{"formula": "c-silicon", "case": "boron interstitial, charge -1, atom: Si with 4 Si at 2.30 to 2.33 Å, bonded to the defect's own Si", "xc": "r²SCAN ΔSCF", "remark": "such values missed their lab check; one k-point can split like atoms by about 0.3 eV; the frozen core may make Si's shifts 10 to 20% too large", "Si 2p BE shift vs. pristine crystal [eV]": -0.78, "initial-state contribution to the Si 2p core-level shift relative to the perfect crystal [eV]": -0.62, "screening contribution to the Si 2p binding-energy shift with respect to the pristine crystal [eV]": -0.16}